Within SevenNet-l3i5 (machine-learned potential), monoclinic Al2PtPdLaAg in No. 13 (2/2 SL) is found to have a GH of 24.26 GPa, a VRH-averaged elastic modulus E of 67.26 GPa, an isotropic Poisson ratio (VRH) of 0.387, a vL (polycrystal) of 3.942 km/s, a transverse elastic wave velocity in the polycrystal of 1.696 km/s and a θD from elastic constants of 211.0 K.

Within PET-MAD-S 1.6 (machine-learned potential), orthorhombic Ag3Ti in No. 59 is found to have a GH of 35.62 GPa, a VRH-averaged elastic modulus E of 96.96 GPa, a frequency of the highest optical mode at Γ in the computed cell of 215.0 cm⁻¹, an isotropic Poisson ratio (VRH) of 0.361, a vL (polycrystal) of 4.235 km/s and a transverse elastic wave velocity in the polycrystal of 1.976 km/s.

trigonal bismuth(III) oxide in No. 164 was studied in GGA-PBEsol, where its GH equals 35.65 GPa, its VRH-averaged elastic modulus E equals 97.77 GPa, its c11 equals 192.2 GPa, its c12 equals 122.8 GPa, its c13 equals 98.23 GPa and its c33 equals 142.3 GPa. In experiments on Bi2O3 (β (tetragonal)), the Young's modulus is 90 GPa (490 nm film on fused quartz, (021) oriented, nanoindentation).

Within PET-OMat-S (machine-learned potential), CsKTlGaPb2 in Pm (2 + 2 superlattice) is found to have a GH of 6.50 GPa, a VRH-averaged elastic modulus E of 16.81 GPa, an isotropic Poisson ratio (VRH) of 0.293, a vL (polycrystal) of 1.906 km/s, a transverse elastic wave velocity in the polycrystal of 1.032 km/s and a θD from elastic constants of 101.1 K.

tetragonal Co6TiTa in No. 107 (1/1 SL) was studied in MACE-MPA-0 (machine-learned potential), where its GH equals 81.62 GPa, its VRH-averaged elastic modulus E equals 215.0 GPa, its frequency of the highest optical mode at Γ in the computed cell equals 249.9 cm⁻¹, its isotropic Poisson ratio (VRH) equals 0.317, its vL (polycrystal) equals 5.517 km/s and its transverse elastic wave velocity in the polycrystal equals 2.854 km/s.

Within PET-MAD-S 1.6 (machine-learned potential), Os8AlGa in P4/m (1 + 1 superlattice) is found to have a GH of 159.3 GPa, a VRH-averaged elastic modulus E of 409.9 GPa, an isotropic Poisson ratio (VRH) of 0.287, a vL (polycrystal) of 5.274 km/s, a transverse elastic wave velocity in the polycrystal of 2.883 km/s and a θD from elastic constants of 396.9 K.

Within PET-OMat-S (machine-learned potential), tetragonal Au3RhTi2 in No. 99 is found to have a GH of 33.64 GPa, a VRH-averaged elastic modulus E of 94.26 GPa, a c11 of 175.7 GPa, a c12 of 172.9 GPa, a c13 of 125.0 GPa and a c33 of 232.2 GPa.

Within PET-OMat-S (machine-learned potential), trigonal HgZnMg4As4 in No. 156 (1/1 SL) is found to have a GH of 19.35 GPa, a VRH-averaged elastic modulus E of 51.83 GPa, a c11 of 90.19 GPa, a c12 of 45.06 GPa, a c13 of 33.36 GPa and a c33 of 81.92 GPa.

Within PET-OMAD-S (machine-learned potential), orthorhombic SnIr4Zr2Si in No. 38 (1/1 SL) is found to have a GH of 49.85 GPa, a VRH-averaged elastic modulus E of 138.0 GPa, a frequency of the highest optical mode at Γ in the computed cell of 339.1 cm⁻¹, an isotropic Poisson ratio (VRH) of 0.384, a vL (polycrystal) of 4.379 km/s and a transverse elastic wave velocity in the polycrystal of 1.901 km/s.

Within MACE-MPA-0 (machine-learned potential), Ni4Au in Immm is found to have a GH of 66.40 GPa, a VRH-averaged elastic modulus E of 177.2 GPa, an isotropic Poisson ratio (VRH) of 0.334, a vL (polycrystal) of 4.801 km/s, a transverse elastic wave velocity in the polycrystal of 2.395 km/s and a θD from elastic constants of 345.8 K.

NiAs-type AlAs in P63/mmc was studied in PET-OMAD-S (machine-learned potential), where its GH equals 27.96 GPa, its VRH-averaged elastic modulus E equals 75.44 GPa, its c11 equals 126.4 GPa, its c12 equals 61.24 GPa, its c13 equals 55.55 GPa and its c33 equals 153.1 GPa. Experiment gives AlAs (F-43m) a shear modulus of 44 GPa and a Young's modulus of 116 GPa.

Within MACE-MPA-0 (machine-learned potential), hexagonal DyGdH6 in No. 187 (1/1 SL) is found to have a GH of 63.26 GPa, a VRH-averaged elastic modulus E of 153.9 GPa, a frequency of the highest optical mode at Γ in the computed cell of 1369 cm⁻¹, an isotropic Poisson ratio (VRH) of 0.216, a vL (polycrystal) of 5.000 km/s and a transverse elastic wave velocity in the polycrystal of 3.008 km/s.

trigonal Pb2Sr in No. 164 was studied in vdW-DF2, where its GH equals 11.51 GPa, its VRH-averaged elastic modulus E equals 30.04 GPa, its c11 equals 48.14 GPa, its c12 equals 18.71 GPa, its c13 equals 17.88 GPa and its c33 equals 30.89 GPa.

Mn2FeNi in Cmmm was studied in PET-OMat-S (machine-learned potential), where its GH equals 105.2 GPa, its VRH-averaged elastic modulus E equals 240.1 GPa, its isotropic Poisson ratio (VRH) equals 0.141, its vL (polycrystal) equals 5.385 km/s, its transverse elastic wave velocity in the polycrystal equals 3.479 km/s and its θD from elastic constants equals 515.5 K.

Within SevenNet-l3i5 (machine-learned potential), monoclinic AlNiCoSi2 in No. 10 (1/1 SL) is found to have a GH of 43.15 GPa, a VRH-averaged elastic modulus E of 118.3 GPa, an isotropic Poisson ratio (VRH) of 0.371, a vL (polycrystal) of 6.305 km/s, a transverse elastic wave velocity in the polycrystal of 2.852 km/s and a θD from elastic constants of 411.8 K.

Within PET-OMat-S (machine-learned potential), MnFeB in P4/nbm (2 + 2 superlattice) is found to have a GH of 124.6 GPa, a VRH-averaged elastic modulus E of 300.8 GPa, an isotropic Poisson ratio (VRH) of 0.208, a vL (polycrystal) of 6.675 km/s, a transverse elastic wave velocity in the polycrystal of 4.055 km/s and a θD from elastic constants of 644.0 K.